initially bare W(110), then modified (added Cl: 3.5 per nm²), recoil ejection of Cl from the surface, kick along the outward normal to the Cl atom, which has 3 Cl-W bonds to the surface and is outermost, 0.85 nm² cell at 0 K
functional: r2SCAN molecular dynamics
remark: not checked against measurements
outward kinetic energy left to the Cl once it has escaped (estimated after a recoil of 4.479 eV): 0.13 eV
outward kinetic energy left to the Cl once it has escaped (estimated after a recoil of 6.295 eV): 1.97 eV

bare TiN(100) + 11.2 Cl/nm², recoil ejection of Cl from the surface, chlorine at the very top of the slab, attached through 1 Cl–Ti bond, recoiling perpendicularly outward, 0 K, 0.71 nm² cell
functional: r2SCAN molecular dynamics
remark: not checked against measurements
outward kinetic energy left to the Cl once it has escaped (estimated after a recoil of 3.494 eV): 0.17 eV
outward kinetic energy left to the Cl once it has escaped (estimated after a recoil of 5.201 eV): 1.79 eV

hydroxylated monoclinic HfO2(-111), with 2.3 terminal OH and 2.3 bridging OH per nm², then modified (OH replaced by Cl: 0.8 per nm²), recoil ejection of Cl from the surface, 1.31 nm² slab at 0 K, outermost Cl launched along the outward normal, 3 bonds to substrate Hf
functional: r2SCAN molecular dynamics
remark: not checked against measurements; the fragment may still share charge with the slab where its flight was stopped
outward kinetic energy left to the Cl once it has escaped (estimated after a recoil of 6.254 eV): 0.15 eV

Cl/Si(100) at a coverage of 13.5 nm⁻² (substrate initially bare with p(2×2) buckled dimers), recoil ejection of Cl from the surface, chlorine at the very top of the slab, attached through 1 Cl–Si bond, recoiling perpendicularly outward, 0 K, 1.18 nm² cell
functional: r2SCAN molecular dynamics
remark: not checked against measurements
outward kinetic energy left to the Cl once it has escaped (estimated after a recoil of 5.748 eV): 0.08 eV
outward kinetic energy left to the Cl once it has escaped (estimated after a recoil of 6.39 eV): 1.03 eV